formula & symmetry & functional & remark & formation enthalpy [eV per atom] \\
\hline
CdZn4S4Se & Imm2 & optPBE-vdW & - & -0.8 \\
Na2BaP2 & I4/mmm & DFT-r2SCAN & - & -0.8 \\
YPd2P2 & P4/mmm & DFT-PBEsol & - & -1.0 \\
Ti3ZnC2 & P63/mmc & DFT-r2SCAN & - & -0.8 \\
NaInSnO4 & I-4 & SevenNet-l3i5+D3(BJ) (machine-learned potential) & - & -1.5 \\
BaAg2SiSe4 & I-42m & AM05 & - & -0.8 \\
In5B2AsSb6 & R3m & DFT-r2SCAN & - & 0.1 \\
Ir2PtCuAl4 & C222 & MACE-MPA-0 (machine-learned potential) & - & -0.8 \\
Sr2Pt2Sn & Immm & DFT (LDA) & doubtful: it includes the strain energy of another functional's geometry & -0.8 \\
LaInOSe2 & Aem2 & r2SCAN+D3(BJ)-ATM & - & -2.1 \\
InAlSe2 & C2/c & rev-vdW-DF2 & - & -0.7 \\
Ti3WPt2 & P4/mmm & TM & doubtful: it includes the strain energy of another functional's geometry & -0.6 \\